AgSe2Br (space group #14)
functional: r2SCAN+rVV10
d_NN(Se–Se): 2.33 Å
closest Ag–Br contact distance: 2.64 Å

LaSnSi (space group Cmcm)
functional: r2SCAN meta-GGA
d_NN(Si–Si): 2.41 Å
d_NN(Sn–Sn): 3.00 Å
closest La–Si contact distance: 3.16 Å

BiMg30MnO32 (space group #123)
functional: r2SCAN+U
closest Mg–O contact distance: 1.86 Å
closest Mn–O contact distance: 2.15 Å
closest Bi–O contact distance: 2.30 Å

Li4Cu3Cr3Sb2O16 (space group #8)
functional: r2SCAN+U
closest Li–O contact distance: 1.77 Å
closest Cr–O contact distance: 1.89 Å
closest Cu–O contact distance: 1.93 Å
closest Sb–O contact distance: 1.95 Å

Sr8PtBi5 (space group #82)
functional: r2SCAN+rVV10
closest Sr–Pt contact distance: 3.18 Å
closest Sr–Bi contact distance: 3.32 Å

Ag2NbVS4 (space group #187)
functional: r2SCAN meta-GGA
closest V–S contact distance: 2.38 Å
closest Ag–S contact distance: 2.39 Å
closest Nb–S contact distance: 2.47 Å

Mn2PdAu (space group #47)
functional: r2SCAN meta-GGA
closest Mn–Pd contact distance: 2.70 Å
closest Mn–Au contact distance: 2.78 Å

Ca2Au2Sn3 (space group #12)
functional: r2SCAN meta-GGA
closest Au–Sn contact distance: 2.79 Å
closest Ca–Au contact distance: 3.13 Å

K5CoO2Te (space group #123)
functional: r2SCAN+rVV10
closest Co–O contact distance: 1.74 Å
closest K–O contact distance: 2.67 Å
closest K–Te contact distance: 3.60 Å

La4Ag3Zn2 (space group #164)
functional: r2SCAN meta-GGA
closest Ag–Zn contact distance: 2.74 Å
d_NN(La–La): 3.07 Å
closest La–Zn contact distance: 3.18 Å
closest La–Ag contact distance: 3.21 Å

TlAg2GaF6 (space group R-3)
functional: r2SCAN meta-GGA
closest Ga–F contact distance: 1.90 Å
closest Ag–F contact distance: 2.34 Å
closest Tl–F contact distance: 2.71 Å

La6Sn2ON (space group #225)
functional: r2SCAN+rVV10
closest La–N contact distance: 2.51 Å
closest La–O contact distance: 2.55 Å
closest La–Sn contact distance: 3.58 Å

RbPbClF2 (space group #63)
functional: r2SCAN meta-GGA
closest Pb–F contact distance: 2.34 Å
closest Rb–F contact distance: 2.78 Å
closest Rb–Cl contact distance: 3.33 Å

Cr4ZnC2P (space group #187)
functional: r2SCAN meta-GGA
closest Cr–C contact distance: 1.99 Å
closest Cr–P contact distance: 2.41 Å
closest Cr–Zn contact distance: 2.73 Å

Co2PuBr8 (space group #12)
functional: r2SCAN+U+rVV10
closest Co–Br contact distance: 2.31 Å
closest Pu–Br contact distance: 2.77 Å

Cs2CuI2Br4 (space group #139)
functional: r2SCAN+rVV10
closest Cu–Br contact distance: 2.42 Å
d_NN(I–I): 2.75 Å
closest Cs–Br contact distance: 3.77 Å